Computed values

crystal	case	method	remark	result
the gas-phase reaction Ru(C4H6)(CO)3 → Ru(CO)3 + butadiene	C4H6: butadiene	r2SCAN-D4//PBE0-D3(BJ)	not checked against measurements	bond dissociation enthalpy at 298 K 270.3 kJ/mol
gas-phase reaction TiCp(NMe2)3 → Ti(NMe2)3 + Cp	-	ωB97M-V//PBE0-D3(BJ)	not checked against measurements; unsure, as CCSD(T) disagrees	bond dissociation enthalpy at 298 K 323.7 kJ/mol; Gibbs free energy of reaction at 298 K and 1 bar 259 kJ/mol; Gibbs free energy of reaction at 500 K and 1 bar 216 kJ/mol; Gibbs free energy of reaction at 700 K and 1 bar 175 kJ/mol